Calculated properties

optB88-vdW//rev-vdW-DF2 run on the reaction AlClI* → AlI* + Cl* on Al/Sc-terminated Al3Sc(111) (remark: the same calculation in rev-vdW-DF2 missed its lab check) finished: forward activation barrier from the adsorbed reactant = 0.21 eV
RPBE//rev-vdW-DF2 run on reaction CH2C(CH)CCH* → CH2C(C)CCH* + H* on Ru/Si-terminated CsCl-type RuSi(110) (remark: the surface itself rearranges) finished: forward activation barrier from the adsorbed reactant = 1.17 eV
optB88-vdW//rev-vdW-DF2 run on the reaction MoO2(acac)2* → MoO2(CH3C(O)CC(CH3)O)(acac)* + H* on Mo(110), acac: acetylacetonate (remark: the same calculation in rev-vdW-DF2 missed its lab check) finished: forward activation barrier from the adsorbed reactant = 0.68 eV, E_TS − E(gas-phase reactant) = -5.27 eV
rev-vdW-DF2 run on reaction Ir(EtCp)* → Ir* + (EtCp)* on Si-terminated IrSi(011) (axes b < a < c) (remark: this method missed its lab check; DFT didn't follow the whole path) finished: forward activation barrier from the adsorbed reactant = 2.70 eV
optB88-vdW//rev-vdW-DF2 run on *SiF2N(CH3)2 → *SiFN(CH3)2 + *F on NiSi2(111) (Si-terminated) (remark: the same calculation in rev-vdW-DF2 missed its lab check) finished: forward activation barrier from the adsorbed reactant = 0.80 eV
rev-vdW-DF2 run on the reaction MoOCl* → MoCl* + O* on Mo/N-terminated β-Mo2N(001) (remark: this method missed its lab check) finished: forward activation barrier from the adsorbed reactant = 1.77 eV
RPBE//rev-vdW-DF2 run on elementary step Ta(NH3)I3* → Ta(NH3)I2* + I* on the N-terminated (10-11) surface of ε-phase TaN (remark: the saddle has no imaginary mode on a rigid slab) finished: forward activation barrier from the adsorbed reactant = 0.01 eV
rev-vdW-DF2 run on HCl* dissociation to Cl* and H* on the Co/Si-terminated CoSi(100) surface (remark: this method missed its lab check) finished: forward activation barrier from the adsorbed reactant = 0.09 eV, E_TS − E(gas-phase reactant) = -0.37 eV
r2SCAN+rVV10//rev-vdW-DF2 run on the reaction RhCp(CO)2* → Rh(cyclo[CCHCHCHCH])(CO)2* + H* on Rh(111) (remark: the same calculation in rev-vdW-DF2 missed its lab check; it probably has a faster way to split; the slab's lower magnetic state isn't used) finished: forward activation barrier from the adsorbed reactant = 0.44 eV, E_TS − E(gas-phase reactant) = -3.20 eV
r2SCAN+rVV10//rev-vdW-DF2 run on surface reaction AlH(CH3)2Cl_ads → AlH(CH3)2_ads + Cl_ads on RhAl(110), Al/Rh termination (remark: the same calculation in rev-vdW-DF2 missed its lab check; a bond is so stretched that an adsorbate may be little more than its pieces; the barrier may be far too high, as the path may not begin at the reactant's lowest pose; only an estimate, as no saddle converged) finished: forward activation barrier from the adsorbed reactant = 0.19 eV
RPBE//rev-vdW-DF2 run on reaction Ru(EtCp)(dmpd)* → Ru(EtCp)* + dmpd* on Ru(0001) precovered with 1.3 dmpd per nm², 1.59 nm² cell, dmpd: 2,4-dimethylpentadienyl (remark: only an estimate, as no saddle converged; the reactant is unbound in this method, so this means little) finished: forward activation barrier from the adsorbed reactant = 2.14 eV
RPBE//rev-vdW-DF2 run on dissociation of cyclo[CH2CH2CH2CHCH]* into cyclo[CH2CH2CHCHCH]* and H* on Sc/Si-terminated ScSi(010) (c < a < b setting) (remark: the program warned about an electronic state) finished: forward activation barrier from the adsorbed reactant = 0.78 eV, E_TS − E(gas-phase reactant) = 0.84 eV
r2SCAN+rVV10//rev-vdW-DF2 run on reaction NiCp2* → Ni(Cp)* + (Cp)* on Ni/Si-terminated NiSi(111) precovered with 1.9 (Cp) per nm², 1.54 nm² cell (remark: the same calculation in rev-vdW-DF2 missed its lab check on clean surfaces' barriers; DFT didn't follow the whole path) finished: forward activation barrier from the adsorbed reactant = 1.08 eV
optB88-vdW//rev-vdW-DF2 run on *MoOCl2 → *MoCl2 + *O on Mo3Si(110) (Si-terminated) (remark: the same calculation in rev-vdW-DF2 missed its lab check) finished: forward activation barrier from the adsorbed reactant = 0.38 eV
RPBE//rev-vdW-DF2 run on SiCl2OCH(CH3)2_ad → SiClOCH(CH3)2_ad + Cl_ad on TiSi2(021) (C49 phase, Si termination, axes b > c > a) (remark: the barrier may be too low, as DFT didn't follow the whole path) finished: forward activation barrier from the adsorbed reactant = 0.32 eV
rev-vdW-DF2 run on *Al(CH3)F2 → *Al(CH3)F + *F on RuAl(100) (Al-terminated) (remark: this method missed its lab check) finished: forward activation barrier from the adsorbed reactant = 1.06 eV, E_TS − E(gas-phase reactant) = -1.36 eV
r2SCAN+rVV10//rev-vdW-DF2 run on Al(acac)I* + I* formation from Al(acac)I2* at the Al/Ni-terminated (110) facet of NiAl, acac: acetylacetonate (remark: the same calculation in rev-vdW-DF2 missed its lab check) finished: forward activation barrier from the adsorbed reactant = 0.26 eV, E_TS − E(gas-phase reactant) = -1.09 eV
r2SCAN+rVV10//rev-vdW-DF2 run on surface reaction AlClF2_ads → AlF2_ads + Cl_ads on CoAl(110), Al/Co termination (remark: the same calculation in rev-vdW-DF2 missed its lab check; the slab's lower magnetic state isn't used) finished: forward activation barrier from the adsorbed reactant = 0.09 eV, E_TS − E(gas-phase reactant) = -2.18 eV
r2SCAN+rVV10//rev-vdW-DF2 run on the reaction SiFN(CH3)2* → N(CH3)2* + SiF* on Ni-terminated δ-Ni2Si(100) (axes b < a < c) (remark: the same calculation in rev-vdW-DF2 missed its lab check) finished: forward activation barrier from the adsorbed reactant = 1.25 eV
r2SCAN+rVV10//rev-vdW-DF2 run on I transfer from adsorbed Al(CH3CH(CH2)CH3)3I to the Al-terminated θ-CuAl2(001) surface (leaving adsorbed Al(CH3CH(CH2)CH3)3) (remark: the same calculation in rev-vdW-DF2 missed its lab check) finished: forward activation barrier from the adsorbed reactant = 0.50 eV
RPBE//rev-vdW-DF2 run on the reaction SiN(CH3)2* → N(CH3)2* + Si* on Si-terminated NbSi2(10-12) (remark: a lower path, on which other bonds change too, may exist) finished: forward activation barrier from the adsorbed reactant = 1.15 eV
optB88-vdW//rev-vdW-DF2 run on the reaction MoO* → Mo* + O* on Si-terminated hexagonal MoSi2(10-11) (remark: the same calculation in rev-vdW-DF2 missed its lab check; the saddle has no imaginary mode on a rigid slab; the barrier may be far too high, as the path may not begin at the reactant's lowest pose) finished: forward activation barrier from the adsorbed reactant = 0.92 eV
RPBE//rev-vdW-DF2 run on dissociation of adsorbed BCl2 into adsorbed BCl and Cl on Ni(111) finished: forward activation barrier from the adsorbed reactant = 0.10 eV
rev-vdW-DF2 run on CH2CH* → C2H2* + H* on the Si-terminated tetragonal WSi2(112) surface (remark: this method missed its lab check) finished: forward activation barrier from the adsorbed reactant = 1.37 eV
optB88-vdW//rev-vdW-DF2 run on surface reaction CH3CH_ads → CH2CH_ads + H_ads on CoSi2(110), Co/Si termination (remark: the same calculation in rev-vdW-DF2 missed its lab check) finished: forward activation barrier from the adsorbed reactant = 0.60 eV
optB88-vdW//rev-vdW-DF2 run on elementary step AlH(hfac)* → hfac* + AlH* over Ir(111), hfac: hexafluoroacetylacetonate (remark: the same calculation in rev-vdW-DF2 missed its lab check; a bond is so stretched that an adsorbate may be little more than its pieces) finished: forward activation barrier from the adsorbed reactant = 1.61 eV
r2SCAN+rVV10//rev-vdW-DF2 run on surface reaction Al(CH3CH(CH2)CH3)F(ads) → Al(CH3CH(CH2)CH3)(ads) + F(ads) on Al3Ta(110) with Al termination (remark: the same calculation in rev-vdW-DF2 missed its lab check; the top lies below the separated reactants or products) finished: forward activation barrier from the adsorbed reactant = 0.68 eV
rev-vdW-DF2 run on reaction TiCpCl3* → TiCpCl2* + Cl* on Si-terminated TiSi(210) (axes b < c < a) (remark: this method missed its lab check) finished: forward activation barrier from the adsorbed reactant = 0.13 eV, E_TS − E(gas-phase reactant) = -1.95 eV
optB88-vdW//rev-vdW-DF2 run on decomposition of adsorbed SiI2N(C(CH3)(NCH3))(CH3) to adsorbed Me-amd and SiI2 on Si-terminated MnP-type RhSi(011) (lattice parameters b < a < c), Me-amd: N,N'-dimethylacetamidinate (remark: the same calculation in rev-vdW-DF2 missed its lab check) finished: forward activation barrier from the adsorbed reactant = 0.55 eV
optB88-vdW//rev-vdW-DF2 run on decomposition AlH(CH3)2Br* → Al(CH3)2Br* + H* over Al-terminated γ-TiAl(110) (remark: the same calculation in rev-vdW-DF2 missed its lab check; a bond is so stretched that an adsorbate may be little more than its pieces; the saddle has no imaginary mode on a rigid slab) finished: forward activation barrier from the adsorbed reactant = 0.00 eV
rev-vdW-DF2 run on reaction Ti(N(CH3)2)Cp(NH)* → Ti(N(CH3)2)CpN* + H* on N/Ti-terminated TiN(100) (remark: this method missed its lab check) finished: forward activation barrier from the adsorbed reactant = 1.54 eV